Simulation summary

Task: estimate the GGA-PBEsol result for hexagonal Ca3CuAl3Sn2 intermetallic [#189] (remark: without LO-TO splitting).
Answer: top zone-centre optical mode 301 cm^-1

Task: estimate the PET-OMAD-S (machine-learned potential) result for orthorhombic AlIn4As2Sb3 [#44] (remark: without LO-TO splitting).
Answer: top zone-centre optical mode 313 cm^-1

Q: What does MEAM (force field) give for A15 PtTi3 (-2% biaxial strain parallel to (111)) (remark: without LO-TO splitting)?
A: The top zone-centre optical mode is 378 cm^-1.

Task: estimate the GFN1-xTB (tight binding) result for trigonal AlGa3SbAs3 [#156] (remark: without LO-TO splitting).
Answer: top zone-centre optical mode 314 cm^-1

Q: What does LDA give for hexagonal NbNi2 intermetallic [#191] (remark: without LO-TO splitting)?
A: The top zone-centre optical mode is 285 cm^-1.

Q: What does r²SCAN give for cubic MgZrIrRh intermetallic [#216] (remark: without LO-TO splitting)?
A: The top zone-centre optical mode is 301 cm^-1.

Q: What does GGA-PBEsol give for Be4Te3Se [Amm2] (remark: without LO-TO splitting)?
A: The top zone-centre optical mode is 527 cm^-1.

Task: estimate the r²SCAN result for MoSi2-type AlAu2 (remark: without LO-TO splitting).
Answer: top zone-centre optical mode 191 cm^-1